Formula  Space group  Method  Result
C7H13FeNO9  No. 2  r²SCAN+U+rVV10  principal EFG component V_zz at the N site -7.70 ×10²¹ V/m²; η of the EFG at N 0.20; absolute value of eQV_zz/h at the nitrogen nucleus 3.81 MHz; N NQR frequency ν_NQR (highest line) 3.04 MHz
UNH  R-3m  r²SCAN  σ_abs/V for a small spherical nanoparticle in water at λ = 400–700 nm 8.4 μm²/μm³; σ_abs/V for a small spherical nanoparticle in water at λ = 700–1350 nm 13 μm²/μm³
calcium nickel rhodium phosphide (CaNiRhP2)  No. 119  r²SCAN  volume 14.9 Å³ per atom
bismuth gold bromide (BiAuBr6)  No. 2  r²SCAN+rVV10 shifted to the HSE06 gap  refractive index at 589 nm approximately along c* 2.26; refractive index at 589 nm in a direction 5° from the a axis 2.87; n (λ = 589 nm, E at 25° to b) 3.10